DFT results

manganese aluminum [No. 221], niobium replacing aluminum (Nb_Al), 1 in every 16 substituted
functional: HSE06 hybrid DFT
DOS within ~0.4 eV of E_F: 0.294 states/eV per atom
spin polarization P close to the Fermi level: -43.11 %
largest local spin magnetic moment μ_spin: 3.956 μ_B

BaLa4FeCu4O13 [No. 83], neutral oxygen vacancy (V_O) (next to 2 Fe), cell size N_atoms = 46
functional: SOGGA
remark: doubtful
net spin magnetisation per cell: 7.208 μ_B

hafnium zirconium nitride (HfZr2N) [No. 166], (11-20) facet, t_film = 9.6 Å
functional: DFT (PBEsol)
surface energy: 2.11 J/m²

potassium titanium sulfide (KTiS2) [No. 160]
functional: r2SCAN+D3(BJ)
DOS within ~0.2 eV of E_F: 0.705 states/eV per atom
average Fermi velocity: 2.796 10⁵ m/s

RuCo5Cu2 intermetallic [No. 187], manganese replacing cobalt (Mn_Co) (site 2 of 3), Mn doping level: 5%
functional: r2SCAN meta-GGA
DOS within ~0.4 eV of E_F: 0.786 states/eV per atom
spin polarization P close to the Fermi level: -46.05 %
net spin magnetisation per cell: 39.57 μ_B
largest local spin magnetic moment μ_spin: 3.344 μ_B

manganese aluminum boride (Mn3AlB4) [No. 47], neutral boron vacancy (V_B) (3-fold site), cell size N_atoms = 32
functional: DFT (PBEsol)
average outward movement of the atoms coordinating the defect site: -0.091 Å
maximum change in position of a host atom: 0.094 Å

Sc5GeS5 [C2/m]
functional: r2SCAN meta-GGA
lattice parameter along the a axis: 11.77 Å
unit-cell edge length b: 5.258 Å
unit-cell parameter c: 7.434 Å

Ta4CdRh11 intermetallic [No. 38], near pair
functional: WC
remark: doubtful: it includes the strain energy of another functional's geometry
E_int of the pair (< 0 for attraction): -0.186 eV

TiWMoAl intermetallic [No. 216]
functional: DFT (PBEsol)
K_0: 205 GPa

TiPdAu2 [Pmmn], (100) surface, 9.4 Å film
functional: DFT-LDA
DOS within ~0.2 eV of E_F: 0.799 states/eV per atom

rubidium gold sulfide (RbAuS2) [No. 127], (101) facet, t_film = 14.5 Å
functional: HSE12s
theoretical band gap: 1.82 eV

scandium copper selenide (Sc2CuSe) [No. 63], (010) facet, t_film = 10.5 Å
functional: HSE06 hybrid DFT
E_vac − E_F: 3.51 eV

hafnium molybdenum tin selenide (HfMoSn3Se10) [No. 8]
functional: rVV10
cell volume per atom: 25.8 Å³/atom

MoReS3Se [No. 8], neutral sulfur vacancy (V_S) (site 3 of 6), 24 atoms per supercell, pure elements as reference
functional: optB88-vdW
remark: doubtful: it includes the strain energy of another functional's geometry
energy of formation: 1.76 eV

SnSi5 [P3m1]
functional: HSE06 hybrid DFT
DOS within ~0.4 eV of E_F: 0.052 states/eV per atom

NbSeO5 [P1], Bi substituting for Nb (6-fold site), 1 in 4
functional: rev-vdW-DF2
remark: doubtful: it includes the strain energy of another functional's geometry
substitution energy: 6.60 eV

In5P4As [No. 166], (11-20) facet, t_film = 3.9 Å
functional: r2SCAN+SOC
E_vac − E_F: 4.63 eV

titanium vanadium sulfide (TiV3S8) [No. 71]
functional: DFT (PBEsol)
formation energy from the elements: -0.94 eV per atom

SrMg2I6, Br substituting for I (next to 2 Mg and 1 Sr) in a sheet, 1 in 18
functional: HSE12s
ionisation energy: 7.26 eV

Ga2AlN3 [Cc], neutral Ga vacancy (site 1 of 2), 36-atom cell, from the pure elements
functional: HSE06 hybrid DFT
remark: doubtful: it includes the strain energy of another functional's geometry
energy of formation: 7.85 eV

Mg3RhGa2 [Immm], (010) surface, 8.8 Å film
functional: r2SCAN meta-GGA
DOS within ~0.2 eV of E_F: 0.424 states/eV per atom

BaPd2Au intermetallic [No. 166], (11-20) facet, t_film = 11.6 Å
functional: DFT (PBEsol)
surface energy: 1.01 J/m²

AuAg2Sn intermetallic [No. 119], (100) facet, t_film = 6.5 Å
functional: MACE-MPA-0 (machine-learned potential)
surface energy: 0.63 J/m²

FeCoNi3 [R3m]
functional: PET-OMat-S (machine-learned potential)
remark: without LO-TO splitting
highest-frequency Γ mode without LO–TO splitting: 290 cm-1

magnesium gallium germanide (Mg2GaGe) [No. 11], neutral gallium self-interstitial (Ga_i), 32 atoms per supercell, pure elements as reference
functional: r2SCAN+rVV10
remark: doubtful: it includes the strain energy of another functional's geometry
energy of formation: 1.37 eV

Nb4Ir4Ga2BiSb [No. 82]
functional: r2SCAN+rVV10
remark: doubtful
CBM effective mass: 0.27 m₀

Mo3IrPtAl3 intermetallic [No. 146], neutral iridium vacancy (V_Ir), 32 atoms per supercell, pure elements as reference
functional: PET-MAD-S 1.6 (machine-learned potential)
energy of formation: 3.30 eV

hafnium tin oxide (HfSn3O8) [No. 8], indium replacing tin (In_Sn) (site 1 of 3), 1 in every 9 substituted
functional: PET-OMat-S (machine-learned potential)
substitution energy: 1.60 eV

zinc sulfide [No. 156], sodium replacing zinc (Na_Zn) (site 2 of 8), 1 in every 24 substituted
functional: r2SCAN+D3(BJ)-ATM
substitution energy: 1.35 eV

strontium calcium hafnium oxide (SrCaHf2O6) [No. 44], neutral hydrogen interstitial (H_i), 30 atoms per supercell, pure elements as reference
functional: DFT (PBEsol)
energy of formation: 2.62 eV

MnFe intermetallic [No. 187], molybdenum replacing iron (Mo_Fe), 1 in every 18 substituted
functional: HSE12s
DOS within ~0.4 eV of E_F: 0.572 states/eV per atom

NaSrLaF6 [P3], O substituting for F (next to 8 F, 1 La, 1 Na and 2 Sr), 16.7% O
functional: r2SCAN+D3(BJ)-ATM
net spin magnetisation per cell: 1 μ_B
largest local spin magnetic moment μ_spin: 0.910 μ_B